compound & case & theory & remark & result \\
\hline
a parallel bilayer of CaI2 midway between AbC AbC and AbC BcA stacking & sites lettered from the bottom, anions in capitals & rev-vdW-DF2 & not checked against measurements; sensitive to the choice of valence shells & energy difference ΔE from the AbC AbC configuration 19.39 meV per unit cell; interlayer distance between facing atomic planes 3.576 angstrom \\
parallel bilayer of CdI2-type ZnCl2 on PtS2 in AbC CaB stacking & sites lettered from the bottom, anions in capitals, strained to a common lattice & optB86b-vdW & not checked against measurements & energy difference ΔE from the AbC AbC configuration 62.35 meV per unit cell; interlayer distance between facing atomic planes 3.636 angstrom; electrostatic potential jump from the vacuum below to the vacuum above 83.4 mV \\
bilayer with ZrS2 below and HfSSe above, AbC CaB stacking, HfSSe layered Se-Hf-S from the bottom & sites lettered from the bottom, anions in capitals, strained to a common lattice & HSE06-D3(BJ) on r2SCAN+rVV10 geometries & not checked against measurements; sensitive to the layer spacing, which this method didn't relax & energy difference ΔE from the AbC AbC configuration 123.91 meV per unit cell \\
bilayer with ZrS2 below and ZrSSe above, AbC CaB stacking, ZrSSe layered S-Zr-Se from the bottom & sites lettered from the bottom, anions in capitals, strained to a common lattice & rev-vdW-DF2 & not checked against measurements; sensitive to the choice of valence shells & energy difference ΔE from the AbC AbC configuration 75.65 meV per unit cell; interlayer distance between facing atomic planes 3.445 angstrom \\